First-principles data

Crystal; Space group; Case; Functional; Remark; Result
3C-silicon carbide; -; defect pair of a vacant carbon site and phosphorus incorporated on the silicon sublattice, 3C polytype, charge 0, spin 1/2, about Cs symmetry, nucleus: C with 4 Si at 1.87 to 1.88 Å, 1.87 Å from the atom with the most spin; r2SCAN on HSE06 geometries; in a test radical the isotropic part was over 25% off the all-electron value; "isotropic ¹³C hyperfine coupling constant 43.6 MHz; dipolar part of the ¹³C hyperfine interaction, (A∥ − A_iso)/2 3.13 MHz"
C; Fd-3m; B on C's site next to Si on C's site, charge 0, spin 1/2, about C3v symmetry, nucleus: C with 4 C at 1.53 to 1.54 Å, 4.8 Å from the atom with the most spin, mean of 3 alike; DD-PBE0 on HSE06 geometries; -; "isotropic ¹³C hyperfine coupling constant 3.09 MHz; dipolar part of the ¹³C hyperfine interaction, (A∥ − A_iso)/2 0.97 MHz; net unpaired spin inside the atomic Voronoi polyhedron 0.006 electrons"